First-principles data

Crystal & Space group & Case & Method & Remark & Result \\
\hline
Si(100)-(2×1), with one H on each dimer atom & - & reaction Si-H* + SiH3Cl → Si-SiH3* + HCl, 1.18 nm² cell & r²SCAN+rVV10 & this method missed its lab check on barriers & activation energy Ea referenced to the adsorbed state 1.83 eV; saddle-point energy relative to the isolated reactants 1.57 eV \\
gaseous Ru(Me-amd)2(CO)2 & - & 10 Pa in 100 Pa of N2, Me-amd: N,N'-dimethylacetamidinate & unimolecular rate theory on ωB97M(2)//PBE0-D3(BJ) & the same calculation in ωB97M-V missed its lab check on main-group rates & log10(k_max / s⁻¹) for total one-step unimolecular decomposition at 100 °C, with k_max an upper bound -6.2; log10(k_max / s⁻¹) for total one-step unimolecular decomposition at 200 °C, with k_max an upper bound -0.9; log10(k_max / s⁻¹) for total one-step unimolecular decomposition at 300 °C, with k_max an upper bound 2.6; log10(k_max / s⁻¹) for total one-step unimolecular decomposition at 400 °C, with k_max an upper bound 4.9; T at which k_uni,max = 0.01 s⁻¹ (upper bound, all one-step unimolecular decomposition channels) 175 °C \\
low-density amorphous InGaZnO4 (5.24 g/cm³) & - & O atom (bonded to 1 In, 1 Ga and 1 Zn; 2.72 Å from the defect) at interstitial H (charge +1; as a hydroxyl; nearest metals Ga at 2.4 Å, Zn at 2.4 Å, In at 3.1 Å, Ga at 3.3 Å and Ga at 3.3 Å) & r²SCAN & such values missed their lab check; a learned potential made the glass & C_Q (e²qQ/h) of ¹⁷O 4.83 MHz; asymmetry parameter of the nuclear quadrupole interaction 0.80 \\
Ni(iPr-dad)2 adsorbed on Ni(111) & - & iPr-dad: 1,4-diisopropyl-1,4-diazabutadiene & r²SCAN+rVV10//rev-vdW-DF2 & the same calculation in rev-vdW-DF2 missed its lab check on binding energies & adsorption Gibbs free energy ΔG_ads(T, p) at T = 200 °C and p = 10 Pa, harmonic approximation -1.31 eV; adsorption Gibbs free energy ΔG_ads(T, p) at T = 300 °C and p = 10 Pa, harmonic approximation -0.97 eV; adsorption Gibbs free energy ΔG_ads(T, p) at T = 400 °C and p = 10 Pa, harmonic approximation -0.64 eV \\
diamond-cubic germanium & Fd-3m & interstitial F (F_i) diffusion, path: the lowest for long-range travel, charge -1 & GGA-PBEsol & the same calculation in r2SCAN missed its lab check & lowest principal component of the activation elastic dipole tensor, transition state minus the orientation average of the ground state (positive if the crystal expands) -4.6 eV; intermediate principal component of the activation elastic dipole, saddle point minus orientation-averaged ground state (positive if it expands the crystal) 4.1 eV; highest principal value of the activation elastic dipole tensor (saddle point minus orientation-averaged ground state, positive for expansion) 4.1 eV \\
o-hafnium oxide & Pca2_1 & point defect Cr_Hf, in the growth that favours it most, with chemical potentials relative to the elements of -4.49 eV for Cr and -9.15 eV for Hf & r²SCAN with HSE06 band edges & not checked against measurements & formation energy at the VBM for charge state +2 -0.72 eV; formation energy at the VBM for charge state +1 0.12 eV; formation energy at the VBM for charge state 0 1.48 eV; formation energy at the VBM for charge state -1 3.45 eV; formation energy at the VBM for charge state -2 7.92 eV; formation energy at the VBM for charge state -3 13.79 eV \\
perovskite BaTiO3 with 2 Ga for Ti and 1 O vacancy in 8 formula units & - & lowest arrangement found, stress-free, space group P4mm, pseudocubic axes a ≤ b ≤ c & GGA-PBEsol & not checked against measurements & lattice parameter along the a axis 3.940 Å; cell length b 3.940 Å; c lattice parameter 4.076 Å; V/f.u. 63.29 Å³; average cation–anion–cation bond angle between linked octahedra 173.4 degrees \\
gas-phase DEA reaction ZrHCl2 + e⁻ → ZrHCl + Cl⁻ & - & - & B2GP-PLYP-D3(BJ)//ωB97X-D3(BJ) & not checked against measurements & thermochemical threshold Eth(0 K) 1.87 eV \\
Co(CO)3⁻ formation by gas-phase elimination of atomic H from CoH(CO)3⁻ & - & - & ωB97M-V//ωB97X-D3(BJ) & not checked against measurements; unsure, as CCSD(T) disagrees; the double hybrid and the other functionals disagree & energy change on dissociation at 0 K 2.51 eV \\
second intermediate in the aqueous cleavage of the Ge-O bond of GeCl2(OH)-OGeH3 (a cluster model of GeO2) by HF with H3O⁺ & - & 3 further explicit waters, etchant at 1 mol/L, its parts already together, associative path; at this point: adduct & B3LYP-D4/C-PCM & - & length of the Ge–O bond to the leaving group 1.966 Å; new Ge–F bond length 1.844 Å; ∠(new bond, bond to LG) 177 degrees \\
gas-phase dissociative ionization e⁻ + SiH2(NMe2) → SiH(NMe2) + H⁺ + 2 e⁻ & - & - & B2GP-PLYP-D3(BJ)//ωB97X-D3(BJ) & not checked against measurements & thermochemical threshold Eth(0 K) 15.71 eV \\
H-terminated Si0.5Ge0.5(100)-(2×1) (one H per dimer atom) & - & band of the Ge-H stretch of GeH bonded to three Si (one mode per cell) at the reacting site after the step Si-H* + MoO2Cl2 → Si-MoO2Cl* + HCl, 1.2 nm² cell & GGA-PBEsol & one random arrangement of the alloy; the product may have lower forms & average interatomic distance in the bonds that stretch 1.543 Å \\
monoclinic gallium oxide & - & point defect O_i, charge 0, on the O site with 3 Ga at 1.84 to 1.94 Å, atom: O with 1 O at 1.45 Å and 1 Ga at 1.91 Å, part of the defect & r²SCAN ΔSCF & such values missed their lab check & O 1s core-level binding energy shift relative to the average over O sites in the perfect crystal 1.03 eV; initial-state term of ΔEB(O 1s) (reference: mean over O sites in the perfect lattice) 0.86 eV; final-state relaxation contribution to the O 1s BE shift from the perfect-lattice O site average 0.17 eV \\
substitutional OH at the Se site in a freestanding GaSe monolayer & - & - & r²SCAN+rVV10 with spin–orbit coupling & such values missed their lab check & trap level Et − Ev (+/0) 1.37 eV; trap depth Ec − Et (+/0) 1.20 eV; (+1/0) charge transition level relative to the vacuum level -4.69 eV; trap level Et − Ev (0/−) 1.55 eV; trap depth Ec − Et (0/−) 1.02 eV; (0/-1) charge transition level relative to the vacuum level -4.51 eV \\
W(110) (clean surface) & - & reaction MoO2Cl2 → MoO2Cl* + Cl* at a full inhibitor layer of acetylacetone (enol) (bound by Hacac → C5H7O2* + ½ H2; 2.7 per nm²), 1.48 nm² cell & r²SCAN+rVV10 & not checked against measurements & energy change of reaction from isolated reactants to adsorbed products -2.66 eV \\
the second transition state in the aqueous cleavage of the Si-O bond of Si(OH)2F-OSi(OH)3 (a cluster model of SiO2) by F⁻ & - & 3 further explicit waters, etchant at 1 mol/L, associative path; at this point: Si-O breaks & B3LYP-D4/C-PCM & - & length of the Si–O bond to the leaving group 2.574 Å; magnitude of the unstable-mode frequency 73 cm-1 \\